1. Fe [I4/mmm]: PBE unit cell dimension a 2.421 Å, lattice parameter c 3.683 Å, density 8.594 g cm⁻³, average nearest-neighbour interatomic distance 2.421 Å [lab value: Fe (Im-3m): density = 7.8 g/cm³ (99.98% pure)]
2. trigonal sulfur [No. 152]: PBE+D3(BJ) unit cell dimension a 4.327 Å, lattice parameter c 4.411 Å, density 2.233 g cm⁻³, average nearest-neighbour interatomic distance 2.077 Å, min. S–1NN distance 2.077 Å, maximum distance from S to its first-shell neighbors 2.077 Å [lab value: S (phase not stated): density = 2 g/cm³ (293 K, roll sulfur)]